formula, space group, functional, result
ZrAs2O7, Pnnm, DFT (r2SCAN), "2p-projected electron count per O site in the occupied bands 5.0; oxygen 2p band centre (filled states only, valence band top at zero) -2.21 eV"
CaLa2SnN, P4/mmm, r2SCAN+rVV10, 5p-projected electron count per Sn site in the occupied bands 3.3; occupied Sn 5p band center relative to the Fermi level -2.05 eV; 2p-projected electron count per N site in the occupied bands 4.1; occupied N 2p band center relative to the Fermi level -3.24 eV
Pd3Ag3Au2, Pmmm, DFT (r2SCAN), 4d-projected electron count per Pd site in the occupied bands 9.5; occupied Pd 4d band center relative to the Fermi level -2.03 eV; 4d-projected electron count per Ag site in the occupied bands 9.9; occupied Ag 4d band center relative to the Fermi level -4.37 eV; 5d-projected electron count per Au site in the occupied bands 9.8; occupied Au 5d band center relative to the Fermi level -4.05 eV
NaHgBF4, C2/m, DFT (r2SCAN), "5d-projected electron count per Hg site in the occupied bands 10; mercury 5d band centre (filled states only, valence band top at zero) -5.39 eV; 2p-projected electron count per B site in the occupied bands 0.8; boron 2p band centre (filled states only, valence band top at zero) -8.71 eV; 2p-projected electron count per F site in the occupied bands 5.6; fluorine 2p band centre (filled states only, valence band top at zero) -6.45 eV"
YAuSnS3, Pnma, DFT (r2SCAN), "3p-projected electron count per S site in the occupied bands 4.7; sulfur 3p band centre (filled states only, valence band top at zero) -2.98 eV"
Zr4CoNiBi2, Pm, DFT (r2SCAN), 4d-projected electron count per Zr site in the occupied bands 3.1; occupied Zr 4d band center relative to the Fermi level -1.99 eV; 3d-projected electron count per Co site in the occupied bands 7.8; occupied Co 3d band center relative to the Fermi level -2.29 eV; 3d-projected electron count per Ni site in the occupied bands 8.8; occupied Ni 3d band center relative to the Fermi level -2.34 eV
ordered Ba1.5Sr1.5Ge2, Amm2, DFT (r2SCAN), 5p-projected electron count per Ba site in the occupied bands 6.0; occupied Ba 5p band center relative to the Fermi level -13.72 eV; 4s-projected electron count per Ge site in the occupied bands 1.7; occupied Ge 4s band center relative to the Fermi level -7.51 eV; 4p-projected electron count per Ge site in the occupied bands 3.8; occupied Ge 4p band center relative to the Fermi level -1.31 eV
Sr2AgN, Cmcm, DFT (r2SCAN), 4d-projected electron count per Ag site in the occupied bands 9.9; occupied Ag 4d band center relative to the Fermi level -4.74 eV; 2p-projected electron count per N site in the occupied bands 4.8; occupied N 2p band center relative to the Fermi level -1.25 eV
Na2Mn(PO4)F, P21/c, r2SCAN+U, "3d-projected electron count per Mn site in the occupied bands 5.2; manganese 3d band centre (filled states only, valence band top at zero) -1.98 eV; 3p-projected electron count per P site in the occupied bands 1.1; phosphorus 3p band centre (filled states only, valence band top at zero) -5.90 eV; 2p-projected electron count per O site in the occupied bands 5.1; oxygen 2p band centre (filled states only, valence band top at zero) -3.66 eV"
Ba2Au4AlSi3, P-4m2, DFT (r2SCAN), 3p-projected electron count per Si site in the occupied bands 3.3; occupied Si 3p band center relative to the Fermi level -3.08 eV
CuCr3(PO4)4, Pm, r2SCAN+U, "2p-projected electron count per O site in the occupied bands 5.0; oxygen 2p band centre (filled states only, valence band top at zero) -3.71 eV"
Sc3Ni2RhSn3, P-62m, DFT (r2SCAN), 5s-projected electron count per Sn site in the occupied bands 1.4; occupied Sn 5s band center relative to the Fermi level -8.13 eV; 5p-projected electron count per Sn site in the occupied bands 3.1; occupied Sn 5p band center relative to the Fermi level -3.16 eV
CaYMn2O6, Pmn2_1, r2SCAN+U, 4d-projected electron count per Y site in the occupied bands 1.2; occupied Y 4d band center relative to the Fermi level -4.26 eV; 3d-projected electron count per Mn site in the occupied bands 4.9; occupied Mn 3d band center relative to the Fermi level -4.69 eV; 2p-projected electron count per O site in the occupied bands 5.1; occupied O 2p band center relative to the Fermi level -3.79 eV
BaIn3Ga, I4mm, DFT (r2SCAN), 4s-projected electron count per Ga site in the occupied bands 1.1; occupied Ga 4s band center relative to the Fermi level -6.60 eV; 4p-projected electron count per Ga site in the occupied bands 2.4; occupied Ga 4p band center relative to the Fermi level -2.92 eV
LaMg2Cu2Ge2, R-3m, DFT (r2SCAN), 4s-projected electron count per Ge site in the occupied bands 1.5; occupied Ge 4s band center relative to the Fermi level -9.12 eV; 4p-projected electron count per Ge site in the occupied bands 3.7; occupied Ge 4p band center relative to the Fermi level -3.06 eV
Tl2Zr2S5, C2/c, r2SCAN+rVV10, "6s-projected electron count per Tl site in the occupied bands 1.9; thallium 6s band centre (filled states only, valence band top at zero) -3.86 eV; 6p-projected electron count per Tl site in the occupied bands 0.9; 4d-projected electron count per Zr site in the occupied bands 2.6; 3p-projected electron count per S site in the occupied bands 4.6; sulfur 3p band centre (filled states only, valence band top at zero) -2.13 eV"